Calculated properties

crystal; symmetry; case; functional; remark; result
NbZrTa8; P-1; -; hybrid DFT (HSE06); -; "density of states within about 0.4 eV of the Fermi energy 1.144 states/eV per atom; maximum phonon frequency at Γ (simulation cell) 173.3 cm^-1"
CaSn2S3; P-3m1; on the lattice of CaSn2Se3; DFT (r2SCAN); -; lowest ω_opt(Γ) (< 0 if imaginary) -78.86 cm^-1
AlVNb; Imma; -; SevenNet-0 (machine-learned potential); doubtful: it relaxed to a cell whose proportions differ from the given one's by over 8%; maximum phonon frequency at Γ (simulation cell) 394.0 cm^-1
HfP2 (hafnium diphosphide); P6/mmm; -; r²SCAN+SOC; -; E_f -0.17 eV/atom